DFT results

Crystal  Space group  Method  Remark  Average electron effective mass [m_0]
BaCdS$_{2}$O$_{8}$  R-3, no. 148  DFT-PBEsol  -  0.59
AlTlSb$_{2}$  I-42d, no. 122  HSE03  doubtful: the gap is so narrow that the bands may be inverted  0.01
AuAlTe$_{2}$  I-42d, no. 122  optB86b-vdW  doubtful: the gap is so narrow that the bands may be inverted  0.03
Lu$_{2}$IClBr$_{4}$  P1, no. 1  rev-vdW-DF2  doubtful  0.92
Ga$_{2}$BAlN$_{3}$As  Pm, no. 6  r2SCAN-L  -  0.22
CsNaS  R-3m  mBEEF  -  0.43
Ba$_{2}$CaSe$_{3}$  P-3m1, no. 164  SCAN+rVV10  -  0.41
Ba2AsI  R-3m  GLLB-SC  -  0.49
CdAl$_{4}$Sb$_{4}$S  R3m, no. 160  DFT-PBEsol  -  0.12
Sc$_{2}$Se$_{3}$  P-3m1, no. 164  r2SCAN+rVV10  -  0.59
NaICl$_{2}$  P6$_{3}$/mmc, no. 194  r2SCAN+D3(BJ)  -  0.58
InNbF$_{6}$  Fm-3m, no. 225  DFT-PBEsol  doubtful  6.19
TaAlF6  Fm-3m  WC  doubtful  3.75
ZnCd$_{3}$Sb$_{8}$  P1, no. 1  PBEsol+D3(BJ)  -  0.13
Zn$_{8}$SeTe$_{7}$  P-4m2, no. 115  BLYP+D3(BJ)  -  0.09
Mg$_{3}$PCl$_{3}$  Pm-3m, no. 221  DFT (LDA)  -  0.34
SrCdSn$_{2}$O$_{6}$  R3, no. 146  TASK  -  0.27
Ba$_{3}$NiO$_{4}$  I4/mmm, no. 139  GAM  doubtful  0.78
BiSbSTe$_{2}$  P2/m, no. 10  r2SCAN+D3(BJ)  -  0.10
CaBiSbF$_{8}$  Cm, no. 8  TM  doubtful  1.61
Ge2BiGaTe5  Cm  rev-vdW-DF2  doubtful: the gap is so narrow that the bands may be inverted  0.20
Sr2Cu3AgTe4  C222  WC  -  0.23
CsBeP  P6$_{3}$/mmc, no. 194  LMBJ  -  0.39
Cs$_{2}$TlCl$_{5}$  I4mm, no. 107  HLE16  -  1.18